Computed values

crystal & symmetry & system & method & remark & result & measured \\
\hline
Ta2O5 & Pmmn & (010) surface, 19.7 Å film & PBE0@PBE & - & electron affinity 3.66 eV & Ta2O5 (phase not stated): electron affinity 3.3 eV \\
ScAg2 & I4/mmm & (110) face, 7.6 Å film & DFT-r2SCAN & doubtful: it includes the strain energy of another functional's geometry & surface energy per unit area 1.21 J m⁻² & - \\
InGaPSb & R3m & (11-20) surface, 6.4 Å film & DFT-PBEsol & - & IP 4.81 eV & - \\
CsCl-type SiRu & Pm-3m & Hf substituting for Si, 1 in 16 & PW91 & - & mean density of states in a window of roughly ±0.4 eV centred on E_F 0.177 states/eV per atom & - \\
CdAl2Se4 (cadmium aluminum selenide) & I4_1/amd & Cd-site Ag, 1 in 4 & DFT (LDA) & - & substitutional energy 1.39 eV & - \\
LiB4Ge & Pmmm & - & DFT (LDA) & - & mean density of states in a window of roughly ±0.4 eV centred on E_F 0.265 states/eV per atom & - \\
Ga3AlP4 & Amm2 & neutral Al self-interstitial, 32-atom cell, from the pure elements & DFT-r2SCAN & doubtful: it includes the strain energy of another functional's geometry & E_f 3.48 eV & - \\
epsilon-Ag3Sn & Pmmn & (100) surface, 4.9 Å film & DFT-PBE & - & mean distance to the closest neighbouring atom 2.969 Å; height difference between the highest and lowest nuclei in the film 2.455 Å; shortest interatomic distance d_min 2.967 Å & - \\
BiSbTe3 & - & neutral missing Te atom (next to 1 Bi and 2 Sb) in a sheet, 20-atom cell, from the pure elements & DFT-PBEsol & - & E_f 1.33 eV & - \\
AsP3 & R-3m & - & r²SCAN+D3(BJ) & doubtful: differences from other cells or methods may come from unequal k-meshes, smearings or other settings & Voigt–Reuss–Hill shear modulus 40.62 GPa; isotropic Young's modulus in the Voigt–Reuss–Hill (VRH) scheme 96.81 GPa; elastic constant C11 153.2 GPa; elastic constant C12 58.05 GPa; elastic constant C13 33.29 GPa; elastic constant C33 38.96 GPa & - \\
LiNiO2 (lithium nickel oxide) & I4_1/amd & (001) face, 8.3 Å film & DFT-r2SCAN & - & electron work function 4.94 eV & - \\
Hf2N2ClBr & R3m & sheet, 1 layer & DFT (LDA) & - & theoretical minimum vertical band gap 2.410 eV & - \\
CuCrAsBr & R3m & (11-20) face, 7.4 Å film & DFT-PBE & - & IP 4.78 eV & - \\
MoSi2-type TaNi2 & - & (110) face, 6.7 Å film & DFT-PBEsol & doubtful: it includes the strain energy of another functional's geometry & surface energy per unit area 2.68 J m⁻² & - \\
KCrAs2S7 & C2 & - & MACE-MPA-0 (machine-learned potential) & - & formation energy -0.36 eV per atom & - \\
ZnNi3O4 & R-3m & neutral missing Ni atom, 32-atom cell & DFT-PBEsol & - & net spin magnetisation per cell 0.000 Bohr magnetons; largest single-site spin moment (m_max) 1.331 Bohr magnetons & - \\